Calculated properties

crystal & symmetry & functional & remark & result \\
\hline
ordered In0.25Ga0.5Al0.25Sb & No. 82 & PBEsol & doubtful: the gap is so narrow that the bands may be inverted & hole effective mass mh* harmonically averaged over directions 0.047 m_e \\
VGaBa2O6 & No. 225 & PBEsol & - & ν_VRH 0.262; polycrystalline longitudinal sound velocity 6.632 km s⁻¹; aggregate shear-wave velocity VS 3.767 km s⁻¹; Debye temperature (elastic) 542.9 K \\